DFT results

crystal	system	functional	remark	result
amorphous InGaZnO4 (cooled at 3 K/ps)	O atom (bonded to 1 In and 2 Ga; 2.71 Å from the defect) at an O vacancy holding one H (charge -1; as H on metal; the missing O was bonded to 2 In and 1 Zn; nearest metals In at 1.8 Å, In at 1.9 Å, Zn at 2.2 Å, Ga at 3.3 Å and Zn at 3.5 Å)	HSE06 on r²SCAN geometries	such values missed their lab check; a learned potential made the glass; it may ionize in a larger cell; metals trap two of the electrons, and in HSE06 such forms are almost never as stable as charge +1	quadrupole coupling C_Q of ¹⁷O 5.81 MHz
amorphous phase of In-Ga-Zn-O with 3:1:2 cation stoichiometry	O atom (bonded to 1 In and 2 Zn; 1.46 Å from the defect) at interstitial H (charge -1; as a hydroxyl; nearest metals Ga at 2.3 Å, Zn at 2.5 Å, In at 2.6 Å, In at 2.8 Å and Zn at 2.8 Å)	LAK on r²SCAN geometries	such values missed their lab check; a learned potential made the glass; it may ionize in a larger cell; metals trap two of the electrons, and in HSE06 such forms are almost never as stable as charge +1	quadrupole coupling C_Q of ¹⁷O 2.55 MHz
amorphous In2O3 (a-In2O3)	O atom (bonded to 4 In; 3.80 Å from the defect) at an O vacancy (charge 0; the missing O was bonded to 3 In; nearest metals In at 1.9 Å, In at 2.0 Å, In at 2.3 Å, In at 2.5 Å and In at 3.4 Å)	r2SCAN	such values missed their lab check; a learned potential made the glass; it may ionize in a larger cell; includes a lasting rearrangement of the glass; the sign means little, as η is near 1	quadrupole coupling C_Q of ¹⁷O -2.75 MHz; field-gradient asymmetry η 1
amorphous indium gallium oxide with an atomic In:Ga ratio of 1:1	O atom (bonded to 2 In and 1 Ga at 1.89 to 2.16 Å), defect-free, melt-quenched sample 5	HSE06 on r²SCAN geometries	such values missed their lab check; a learned potential made the glass	quadrupole coupling C_Q of ¹⁷O 6.00 MHz
amorphous gallium zinc oxide with an atomic Ga:Zn ratio of 5:1	O atom (bonded to 2 Ga and 1 Zn; 2.67 Å from the defect) at interstitial H (charge -1; as a hydroxyl; nearest metals Ga at 2.5 Å, Zn at 2.6 Å, Ga at 2.7 Å, Zn at 2.8 Å and Ga at 3.0 Å)	HSE06 on r²SCAN geometries	such values missed their lab check; a learned potential made the glass; metals trap two of the electrons	quadrupole coupling C_Q of ¹⁷O 5.02 MHz
amorphous indium gallium oxide with an atomic In:Ga ratio of 3:1	O atom (of a hydroxyl; neighbours In at 2.29 Å (which has 6 O), In at 2.40 Å (6 O), In at 2.44 Å (6 O); H at 0.981 Å; 0.98 Å from the defect) at interstitial H (charge +1; as a hydroxyl; nearest metals In at 2.5 Å, In at 2.7 Å, In at 2.9 Å, In at 3.2 Å and In at 3.3 Å)	HSE06 on r²SCAN geometries	such values missed their lab check; a learned potential made the glass	quadrupole coupling C_Q of ¹⁷O -5.60 MHz; field-gradient asymmetry η 0.54
amorphous indium zinc oxide with an atomic In:Zn ratio of 1:5	O atom (bonded to 4 Zn; 2.95 Å from the defect) at an O vacancy holding one H (charge +1; as H on metal; the missing O was bonded to 4 Zn; nearest metals Zn at 1.9 Å, Zn at 2.0 Å, Zn at 2.1 Å, Zn at 2.1 Å and Zn at 3.5 Å)	HSE06 on r²SCAN geometries	such values missed their lab check; a learned potential made the glass	quadrupole coupling C_Q of ¹⁷O 2.32 MHz
amorphous gallium zinc oxide with an atomic Ga:Zn ratio of 1:1	O atom (bonded to 2 Ga and 2 Zn; 2.64 Å from the defect) at an O vacancy holding one H (charge -1; as H on metal; the missing O was bonded to 2 Ga and 1 Zn; nearest metals Ga at 1.8 Å, Ga at 1.8 Å, Zn at 2.4 Å, Zn at 3.0 Å and Zn at 3.3 Å)	HSE06 on r²SCAN geometries	such values missed their lab check; a learned potential made the glass; metals trap two of the electrons	quadrupole coupling C_Q of ¹⁷O 4.12 MHz